First-principles data

r2SCAN with HSE06 band edges gives the Si (001)–Ir2P interface (remark: this method failed its lab check) an n-type Schottky barrier height of 0.52 eV and a p-type Schottky barrier height of 0.60 eV.